Calculated properties

According to r2SCAN, a Ga atom (neighbours O at 1.95, 1.96, 1.97, 2.11 and 2.13 Å; H at 1.61 Å; nearest metal Zn at 2.77 Å; 1.61 Å from the defect) at interstitial H (charge -1; as H on metal; nearest metals Ga at 1.6 Å, In at 2.6 Å, Ga at 2.7 Å, Zn at 2.7 Å and Ga at 2.8 Å) in amorphous In-Ga-Zn-O (In:Ga:Zn = 2:1:1) (remark: not checked against measurements; a learned potential made the glass; usually not the lowest form at this charge; without the cell's charged background, about 0.2 eV higher per unit of positive charge; with the core hole its sign may differ) has a ΔE<sub>B</sub>(Ga 1s, initial state) with respect to the pristine-film Ga average of -0.60 eV and an initial-state chemical shift of the Ga 1s XPS binding energy from the same atom's defect-free value of -0.31 eV.
At the r2SCAN level, a Ga atom (bonded to 4 O; 3.82 Å from the defect) at an O vacancy (charge 0; the missing O was bonded to 3 In and 1 Zn; nearest metals Zn at 1.9 Å, In at 1.9 Å, In at 2.1 Å, In at 2.3 Å and Ga at 3.3 Å) in amorphous In-Ga-Zn-O (In:Ga:Zn = 2:1:3) (remark: not checked against measurements; a learned potential made the glass; with the core hole its sign may differ) shows a ΔE<sub>B</sub>(Ga 1s, initial state) with respect to the pristine-film Ga average of 0.03 eV and an initial-state chemical shift of the Ga 1s XPS binding energy from the same atom's defect-free value of 0.03 eV.
According to r2SCAN, a Ga atom (bonded to 4 O and 1 H; to 5 O without the defect; 1.95 Å from the defect) at an O vacancy holding one H (charge +1; as H on metal; the missing O was bonded to 3 Ga; nearest metals Ga at 1.7 Å, Ga at 2.1 Å, Ga at 3.0 Å, Ga at 3.0 Å and Zn at 3.1 Å) in amorphous gallium-zinc oxide (2:1 Ga:Zn) (remark: not checked against measurements; a learned potential made the glass; without the cell's charged background, about 0.2 eV higher per unit of positive charge; with the core hole its sign may differ) has a ΔE<sub>B</sub>(Ga 1s, initial state) with respect to the pristine-film Ga average of 0.49 eV and an initial-state chemical shift of the Ga 1s XPS binding energy from the same atom's defect-free value of 0.33 eV.
At the r2SCAN level, a Ga atom (bonded to 4 O; 3.51 Å from the defect) at interstitial H (charge -1; as H on metal; nearest metals In at 1.8 Å, In at 1.9 Å, In at 3.1 Å, In at 3.3 Å and Ga at 3.4 Å) in amorphous In-Ga-Zn-O (In:Ga:Zn = 3:1:1) (remark: not checked against measurements; a learned potential made the glass; usually not the lowest form at this charge; without the cell's charged background, about 0.2 eV higher per unit of positive charge; with the core hole its sign may differ) shows a ΔE<sub>B</sub>(Ga 1s, initial state) with respect to the pristine-film Ga average of 0.14 eV and an initial-state chemical shift of the Ga 1s XPS binding energy from the same atom's defect-free value of -0.03 eV.
At the r2SCAN level, a Ga atom (bonded to 6 O; to 5 O without the defect; 2.61 Å from the defect) at interstitial H (charge -1; as a hydroxyl; nearest metals Zn at 2.2 Å, Ga at 2.6 Å, Ga at 2.7 Å, Ga at 2.8 Å and Ga at 2.9 Å) in amorphous Ga-Zn oxide (Ga:Zn = 5:1) (remark: not checked against measurements; a learned potential made the glass; metals trap two of the electrons; includes a lasting rearrangement of the glass; without the cell's charged background, about 0.2 eV higher per unit of positive charge; with the core hole its sign may differ) shows a ΔE<sub>B</sub>(Ga 1s, initial state) with respect to the pristine-film Ga average of -0.25 eV and an initial-state chemical shift of the Ga 1s XPS binding energy from the same atom's defect-free value of -0.31 eV.
According to r2SCAN, a Ga atom (bonded to 4 O; 3.33 Å from the defect) at an O vacancy holding one H (charge -1; as H on metal; the missing O was bonded to 4 Ga; nearest metals Ga at 1.4 Å, Ga at 1.8 Å, Ga at 2.3 Å, Ga at 2.5 Å and Ga at 3.3 Å) in amorphous indium-gallium oxide (1:5 In:Ga) (remark: not checked against measurements; a learned potential made the glass; it may ionize in a larger cell; metals trap two of the electrons, and in HSE06 such forms are almost never as stable as charge +1; without the cell's charged background, about 0.2 eV higher per unit of positive charge; with the core hole its sign may differ) has a ΔE<sub>B</sub>(Ga 1s, initial state) with respect to the pristine-film Ga average of 0.20 eV and an initial-state chemical shift of the Ga 1s XPS binding energy from the same atom's defect-free value of -0.23 eV.
According to r2SCAN, a Ga atom (bonded to 4 O; 3.56 Å from the defect) at an O vacancy (charge +2; the missing O was bonded to 3 Ga; nearest metals Ga at 2.4 Å, Ga at 2.8 Å, Ga at 2.9 Å, Ga at 3.2 Å and Ga at 3.3 Å) in amorphous In-Ga-Zn-O (In:Ga:Zn = 1:4:1) (remark: not checked against measurements; a learned potential made the glass; includes a lasting rearrangement of the glass; without the cell's charged background, about 0.2 eV higher per unit of positive charge; with the core hole its sign may differ) has a ΔE<sub>B</sub>(Ga 1s, initial state) with respect to the pristine-film Ga average of 0.72 eV and an initial-state chemical shift of the Ga 1s XPS binding energy from the same atom's defect-free value of 0.27 eV.
According to r2SCAN, a Ga atom (bonded to 4 O; 3.33 Å from the defect) at interstitial H (charge -1; as a hydroxyl; nearest metals Zn at 2.3 Å, Ga at 2.6 Å, In at 2.7 Å, In at 2.7 Å and In at 2.8 Å) in amorphous In-Ga-Zn oxide (In:Ga:Zn = 1:2:1) (remark: not checked against measurements; a learned potential made the glass; metals trap two of the electrons, and in HSE06 such forms are almost never as stable as charge +1; includes a lasting rearrangement of the glass; without the cell's charged background, about 0.2 eV higher per unit of positive charge; with the core hole its sign may differ) has a ΔE<sub>B</sub>(Ga 1s, initial state) with respect to the pristine-film Ga average of 0.38 eV and an initial-state chemical shift of the Ga 1s XPS binding energy from the same atom's defect-free value of -0.07 eV.
At the r2SCAN level, a Ga atom (bonded to 4 O; 3.74 Å from the defect) at an O vacancy (charge 0; the missing O was bonded to 3 In and 1 Zn; nearest metals In at 1.9 Å, Zn at 1.9 Å, In at 2.1 Å, In at 3.2 Å and Zn at 3.5 Å) in amorphous In-Ga-Zn-O (In:Ga:Zn = 3:2:1) (remark: not checked against measurements; a learned potential made the glass; it may ionize in a larger cell; with the core hole its sign may differ) shows a ΔE<sub>B</sub>(Ga 1s, initial state) with respect to the pristine-film Ga average of -0.23 eV and an initial-state chemical shift of the Ga 1s XPS binding energy from the same atom's defect-free value of -0.04 eV.
According to r2SCAN, a Ga atom (bonded to 4 O; 3.21 Å from the defect) at an O vacancy (charge 0; the missing O was bonded to 1 In and 2 Ga; nearest metals In at 1.5 Å, Ga at 1.9 Å, In at 3.2 Å, Ga at 3.2 Å and Ga at 3.4 Å) in amorphous indium-gallium oxide (2:1 In:Ga) (remark: not checked against measurements; a learned potential made the glass; includes a lasting rearrangement of the glass; with the core hole its sign may differ) has a ΔE<sub>B</sub>(Ga 1s, initial state) with respect to the pristine-film Ga average of 0.08 eV and an initial-state chemical shift of the Ga 1s XPS binding energy from the same atom's defect-free value of 0.19 eV.
According to r2SCAN, a Ga atom (bonded to 4 O; 3.74 Å from the defect) at interstitial H (charge -1; as H on metal; nearest metals Zn at 1.7 Å, Zn at 1.7 Å, Zn at 2.6 Å, Ga at 2.7 Å and Zn at 2.7 Å) in amorphous gallium-zinc oxide (1:2 Ga:Zn) (remark: not checked against measurements; a learned potential made the glass; usually not the lowest form at this charge; without the cell's charged background, about 0.2 eV higher per unit of positive charge; with the core hole its sign may differ) has a ΔE<sub>B</sub>(Ga 1s, initial state) with respect to the pristine-film Ga average of 0.16 eV and an initial-state chemical shift of the Ga 1s XPS binding energy from the same atom's defect-free value of -0.07 eV.
At the r2SCAN level, a Ga atom (neighbours O at 1.83, 1.84 and 1.87 Å; H at 1.53 Å; nearest metal Ga at 3.01 Å; 1.53 Å from the defect) at interstitial H (charge -1; as H on metal; nearest metals Ga at 1.5 Å, Ga at 2.6 Å, Ga at 2.6 Å, Ga at 2.7 Å and Ga at 3.4 Å) in non-crystalline Ga<sub>2</sub>O<sub>3</sub> (remark: not checked against measurements; a learned potential made the glass; usually not the lowest form at this charge; without the cell's charged background, about 0.2 eV higher per unit of positive charge; with the core hole its sign may differ) shows a ΔE<sub>B</sub>(Ga 1s, initial state) with respect to the pristine-film Ga average of -0.59 eV and an initial-state chemical shift of the Ga 1s XPS binding energy from the same atom's defect-free value of -0.48 eV.